According to HSE06, a neutral hafnium vacancy (next to 3 P) in Hf4Bi2AsP (space group P-3m1, trigonal) (pure-element reservoirs, 32-atom supercell) (remark: doubtful: it includes the strain energy of another functional's geometry) has a defect formation enthalpy ΔHf of 2.72 eV.
According to MS-B86bl, a neutral Bi vacancy (next to 6 S) in Bi3TeS2 (space group P-3m1) (48-atom cell, from the pure elements) (remark: doubtful: it includes the strain energy of another functional's geometry) has a defect formation enthalpy ΔHf of 2.10 eV.
At the HSE06 level, a neutral P vacancy (next to 3 Al and 1 Ga) in GaAl3P2As2 (space group R3m) (32-atom cell, from the pure elements) (remark: doubtful: it includes the strain energy of another functional's geometry) shows a defect formation enthalpy ΔHf of 4.36 eV.
According to r2SCAN, a neutral Cs vacancy in Cs2Mn3Te4 (space group Ibam) (36-atom cell, from the pure elements) (remark: not the ground state) has a defect formation enthalpy ΔHf of 2.78 eV.
According to PET-MAD-S 1.6 (machine-learned potential), a neutral aluminum vacancy in W5AlN6 (space group P3m1, trigonal) (pure-element reservoirs, 48-atom supercell) has a defect formation enthalpy ΔHf of 4.35 eV.
According to r2SCAN, a neutral chlorine vacancy in a sheet of AlOCl (aluminum chloride oxide) (pure-element reservoirs, 24-atom supercell) has a defect formation enthalpy ΔHf of 3.93 eV.
At the r2SCAN level, a neutral native platinum interstitial in Ba2Pt6SnGe (space group C2/m, monoclinic) (pure-element reservoirs, 30-atom supercell) shows a defect formation enthalpy ΔHf of 0.72 eV.
According to HSE06, a neutral Be-on-As antisite (8-fold site) in RbBe4As3 (space group P4/mmm) (64-atom cell, from the pure elements) (remark: doubtful: it includes the strain energy of another functional's geometry) has a defect formation enthalpy ΔHf of 3.15 eV.
According to PET-OMat-S (machine-learned potential), a neutral S-on-Sn antisite (next to 3 S and 3 Te) in TiSn3S4Te4 (space group Cm) (24-atom cell, from the pure elements) (remark: doubtful: the cell, or its vacuum, may be too small for this result) has a defect formation enthalpy ΔHf of 1.31 eV.
At the HSE06 level, a neutral Te vacancy in a sheet of InTe (36-atom cell, In-rich) (remark: doubtful: it includes the strain energy of another functional's geometry) shows a defect formation enthalpy ΔHf of 1.63 eV.
According to r²SCAN+D3(BJ)-ATM, a neutral native sulfur interstitial in BaLaCuS2Se (space group Cmcm, orthorhombic) (pure-element reservoirs, 36-atom supercell) has a defect formation enthalpy ΔHf of 0.47 eV.
According to HSE06, neutral cobalt on the silicon site (3-fold site) in Co2Hf3Si4 (space group C2/m, monoclinic) (pure-element reservoirs, 27-atom supercell) (remark: doubtful: it includes the strain energy of another functional's geometry) has a defect formation enthalpy ΔHf of 1.00 eV.
At the LDA level, a neutral bismuth vacancy in Zr6TiBi2 (space group P31m, trigonal) (pure-element reservoirs, 27-atom supercell) (remark: doubtful: it includes the strain energy of another functional's geometry) shows a defect formation enthalpy ΔHf of 3.89 eV.
At the HSE06 level, a neutral niobium vacancy (site 2 of 3) in Hf3Nb3TiC7 (space group Cm, monoclinic) (pure-element reservoirs, 42-atom supercell) (remark: doubtful: it includes the strain energy of another functional's geometry) shows a defect formation enthalpy ΔHf of 6.94 eV.
According to r²SCAN+SOC, a neutral calcium vacancy in Ca2Pt4CuGe3 (space group P-4m2, tetragonal) (pure-element reservoirs, 30-atom supercell) (remark: doubtful: it includes the strain energy of another functional's geometry) has a defect formation enthalpy ΔHf of 3.57 eV.
According to rVV10, a neutral hafnium vacancy (site 2 of 2) in Hf3PtSe8 (space group P-3m1, trigonal) (pure-element reservoirs, 36-atom supercell) has a defect formation enthalpy ΔHf of 6.70 eV.
According to PBEsol, neutral nitrogen on the carbon site in Al4CN2O (space group I-42m, tetragonal) (pure-element reservoirs, 40-atom supercell) has a defect formation enthalpy ΔHf of -1.84 eV.
According to r2SCAN, neutral mercury on the cadmium site in CdHgSSe (space group Pmn2_1, orthorhombic) (pure-element reservoirs, 32-atom supercell) has a defect formation enthalpy ΔHf of 1.08 eV.
At the PBEsol level, a neutral Si vacancy (site 7 of 9) in Sn6GeSi9 (space group Cm) (48-atom cell, from the pure elements) (remark: doubtful: a label or description may not fit the structure that was computed) shows a defect formation enthalpy ΔHf of -0.22 eV.
According to MACE-MPA-0 (machine-learned potential), a neutral S vacancy (site 2 of 8) in Cd3ZnS4 (space group P3m1) (48-atom cell, from the pure elements) has a defect formation enthalpy ΔHf of 2.50 eV.
According to PET-OMat-S (machine-learned potential), a neutral lithium vacancy in Li2UN2 (space group P-3m1, trigonal) (pure-element reservoirs, 30-atom supercell) has a defect formation enthalpy ΔHf of -0.09 eV.
According to PET-OMAD-S (machine-learned potential), neutral interstitial hydrogen in Al8P7As (space group Pm, monoclinic) (pure-element reservoirs, 32-atom supercell) has a defect formation enthalpy ΔHf of 1.05 eV.
At the r²SCAN+rVV10 level, a neutral Te vacancy in FrRb3Te2 (space group P-4m2) (24-atom cell, from the pure elements) (remark: doubtful: it includes the strain energy of another functional's geometry) shows a defect formation enthalpy ΔHf of 3.88 eV.
At the r2SCAN level, neutral copper on the ruthenium site (site 1 of 3) in Ti4TaRu3Cu2 (space group Cm, monoclinic) (pure-element reservoirs, 30-atom supercell) shows a defect formation enthalpy ΔHf of 1.21 eV.